CrSe6Ta2 (No. 12), 2D form, thickness 1 layer by PBEsol+DMFT -> largest lasting moment of a d shell in the paramagnet 2.943 μB, largest instantaneous moment of a d shell 3.236 μB
Al2FeMn (No. 123), Fe_Mn^0, supercell size: 32 atoms by PBEsol+DMFT -> largest lasting moment of a d shell in the paramagnet 2.882 μB, largest instantaneous moment of a d shell 3.164 μB
Au6CrIn (No. 123), Au_In^0, supercell size: 32 atoms by PBEsol+DMFT (remark: not the ground state) -> largest lasting moment of a d shell in the paramagnet 4.518 μB, largest instantaneous moment of a d shell 4.576 μB
NbS4Te4W3 (No. 6) by PBEsol+DMFT -> largest lasting moment of a d shell in the paramagnet 0.125 μB, largest instantaneous moment of a d shell 1.694 μB
Nb3S6Ti (No. 182), P_S, 1 out of 24 by PBEsol+DMFT -> largest lasting moment of a d shell in the paramagnet 1.030 μB, largest instantaneous moment of a d shell 1.676 μB
VPt14Ni (P4/mmm), neutral H interstitial, 32-atom cell by PBEsol+DMFT -> largest lasting moment of a d shell in the paramagnet 0.483 μB, largest instantaneous moment of a d shell 1.896 μB
AuRuTa (No. 107) by PBEsol+DMFT -> largest lasting moment of a d shell in the paramagnet 0.103 μB, largest instantaneous moment of a d shell 1.487 μB, mass enhancement of the quasiparticles 1.129
Al5Ti (010) surface (No. 12), 8.5 Å thick by PBEsol+DMFT -> largest lasting moment of a d shell in the paramagnet 0.220 μB, largest instantaneous moment of a d shell 1.688 μB, mass enhancement of the quasiparticles 1.133
CrNi7 (No. 187) by PBEsol+DMFT -> largest lasting moment of a d shell in the paramagnet 1.842 μB, largest instantaneous moment of a d shell 2.708 μB
Fe4Co (Fmmm), (001) surface, 9.9 Å film by PBEsol+DMFT -> largest lasting moment of a d shell in the paramagnet 2.378 μB, largest instantaneous moment of a d shell 2.681 μB
dhcp FeH (P63/mmc), (11-20) surface, 5.2 Å film by PBEsol+DMFT -> largest lasting moment of a d shell in the paramagnet 2.477 μB, largest instantaneous moment of a d shell 2.690 μB
AlMnSi (100) surface (No. 129), 9.5 Å thick by PBEsol+DMFT -> largest lasting moment of a d shell in the paramagnet 2.290 μB, largest instantaneous moment of a d shell 2.762 μB